Calculations on the point defect V_Te (q = 0) in orthorhombic Sc5Ge2Te2 [Cmce] (36 atoms per supercell, pure elements as reference) with HSE (remark: doubtful: it includes the strain energy of another functional's geometry) yield a formation enthalpy of 4.1 eV. With HSE, we obtain for the point defect Ca_i (q = 0) in tetragonal Al3InAu4Ca2 [P-4m2] (30 atoms per supercell, pure elements as reference) (remark: doubtful: it includes the strain energy of another functional's geometry) a formation enthalpy of 2.2 eV. With GGA-PBEsol, we obtain for the point defect V_O (q = 0) (next to 3 Mg and 3 Ni) in rhombohedral Ni3Mg5O8 [R-3m] (32 atoms per supercell, pure elements as reference) a formation enthalpy of 4.2 eV. With GGA-PBEsol, we obtain for a neutral La-on-Al antisite in LaGa3Al [I4mm] (25-atom cell, from the pure elements) a formation enthalpy of 1.9 eV. Calculations on the point defect B_i (q = 0) in tetragonal Pd2GdO4 [I4_1/a] (28 atoms per supercell, pure elements as reference) with HSE (remark: doubtful: it includes the strain energy of another functional's geometry) yield a formation enthalpy of -3.4 eV. With PET-MAD-S 1.6 (machine-learned potential), we obtain for the point defect V_Ga (q = 0) in tetragonal GaZn2Nb [P4/mmm] (32 atoms per supercell, pure elements as reference) a formation enthalpy of 1.9 eV. Calculations on a neutral Ir-on-Te antisite (site 2 of 2) in La8Ir3Te4Se [R-3m] (32-atom cell, from the pure elements) with r²SCAN yield a formation enthalpy of 3.7 eV. Calculations on the point defect V_Ga (q = 0) in tetragonal GaInS2 [I4/mcm] (32 atoms per supercell, pure elements as reference) with r²SCAN yield a formation enthalpy of 3.9 eV. Calculations on the point defect V_Al (q = 0) in hexagonal Al2SrAs2 [P6_3/mmc] (40 atoms per supercell, pure elements as reference) with r²SCAN (remark: doubtful: it includes the strain energy of another functional's geometry) yield a formation enthalpy of 3.0 eV. Calculations on the point defect V_C (q = 0) (next to 2 Nb, 2 Ta and 2 Ti) in tetragonal TaNb2TiC4 [P4/mmm] (32 atoms per supercell, pure elements as reference) with GGA-PBEsol (remark: doubtful) yield a formation enthalpy of 0.4 eV. Calculations on the point defect v_Hf (q = 0) (site 3 of 3) in trigonal VHf3C2As2 [P3m1] (32 atoms per supercell, pure elements as reference) with HSE (remark: doubtful: it includes the strain energy of another functional's geometry) yield a formation enthalpy of 5.4 eV. With GGA-PBEsol, we obtain for the point defect V_Al (q = 0) (12-fold site) in trigonal Al6CoSi2 [P31m] (27 atoms per supercell, pure elements as reference) a formation enthalpy of 1.7 eV. Calculations on the point defect V_Ni (q = 0) (site 3 of 3) in orthorhombic Al6Ni5Pt [Pmmm] (24 atoms per supercell, pure elements as reference) with optB86b-vdW (remark: doubtful: it includes the strain energy of another functional's geometry) yield a formation enthalpy of 1.0 eV. With PET-MAD-S 1.6 (machine-learned potential), we obtain for the point defect Sb_Ge (q = 0) in tetragonal Ti5Ge2Sb [I4/mcm] (32 atoms per supercell, pure elements as reference) a formation enthalpy of 0.9 eV. With r²SCAN, we obtain for the point defect Au_Pd (q = 0) (4-fold site) in tetragonal AuPd3La2P4 [P-4m2] (40 atoms per supercell, pure elements as reference) a formation enthalpy of 0.9 eV. Calculations on a neutral Y vacancy (site 2 of 3) in Y5Zr3N8 [R-3m] (32-atom cell, from the pure elements) with GGA-PBEsol yield a formation enthalpy of 5.3 eV. Calculations on the point defect V_Zn (q = 0) (next to 10 Zn) in triclinic Zn11AuSr [P-1] (26 atoms per supercell, pure elements as reference) with GGA-PBEsol yield a formation enthalpy of 0.8 eV. With GGA-PBEsol, we obtain for the point defect V_W (q = 0) in rhombohedral Fe9W2Hf [R-3m] (36 atoms per supercell, pure elements as reference) a formation enthalpy of 3.6 eV. With r²SCAN, we obtain for the point defect Se_S (q = 0) (site 2 of 4) in monoclinic Cd5S4Se [Cm] (30 atoms per supercell, pure elements as reference) a formation enthalpy of 0.1 eV. With MS-PBEl, we obtain for the point defect V_La (q = 0) (15-fold site) in monoclinic Co2La4Mg3 [P2/m] (36 atoms per supercell, pure elements as reference) (remark: doubtful: it includes the strain energy of another functional's geometry) a formation enthalpy of 2.4 eV. Calculations on the point defect Li_i (q = 0) in orthorhombic Ga4NAs3 [Amm2] (32 atoms per supercell, pure elements as reference) with HSE (remark: doubtful: it includes the strain energy of another functional's geometry) yield a formation enthalpy of -1.1 eV. Calculations on a neutral V-on-Ta antisite in TaVSi [P-62m] (27-atom cell, from the pure elements) with GGA-PBEsol yield a formation enthalpy of 0.5 eV. With OFR2, we obtain for the point defect Ca_Mg (q = 0) in tetragonal Cu2Mg2Ca [I4/mmm] (25 atoms per supercell, pure elements as reference) (remark: doubtful: it includes the strain energy of another functional's geometry) a formation enthalpy of 0.4 eV. With r²SCAN, we obtain for the point defect V_Pd (q = 0) (4-fold site) in tetragonal Ga4Pd3PtSr2 [P-4m2] (30 atoms per supercell, pure elements as reference) a formation enthalpy of 1.1 eV. With HSE, we obtain for the point defect O_i (q = 0) in tetragonal Mo2Si [I4/mcm] (24-atom supercell, Si-rich conditions) (remark: doubtful: it includes the strain energy of another functional's geometry) a formation enthalpy of 0.0 eV. With SevenNet-0 (machine-learned potential), we obtain for a neutral Pt vacancy (site 3 of 4) in Ta2Pt9Ni [P4/mmm] (24-atom cell, from the pure elements) a formation enthalpy of 1.3 eV. With WC, we obtain for the point defect V_Te (q = 0) (site 5 of 6) in orthorhombic Zn4CdMgTe6 [Pmm2] (24 atoms per supercell, pure elements as reference) (remark: doubtful: it includes the strain energy of another functional's geometry) a formation enthalpy of 3.2 eV. With GGA-PBEsol, we obtain for a neutral O interstitial in TiMo3S8 [Pmm2] (24-atom cell, from the pure elements) (remark: doubtful: it includes the strain energy of another functional's geometry) a formation enthalpy of -0.7 eV. With r²SCAN, we obtain for the point defect V_F (q = 0) (site 1 of 2) in monoclinic Cs5F4Cl [C2/m] (30 atoms per supercell, pure elements as reference) (remark: doubtful: it includes the strain energy of another functional's geometry) a formation enthalpy of 6.3 eV. Calculations on the point defect H_i (q = 0) in trigonal MoAcGeO6 [P312] (27 atoms per supercell, pure elements as reference) with TM (remark: doubtful: it includes the strain energy of another functional's geometry) yield a formation enthalpy of 0.2 eV. Calculations on the point defect Sb_i (q = 0) in monoclinic GaIn5P4Sb2 [Cm] (36 atoms per supercell, pure elements as reference) with LDA (remark: doubtful: it includes the strain energy of another functional's geometry) yield a formation enthalpy of 1.8 eV. Calculations on a neutral Si vacancy (next to 3 Zn) in La2CuZnSi2 [P-6m2] (24-atom cell, from the pure elements) with GGA-PBEsol yield a formation enthalpy of 2.4 eV.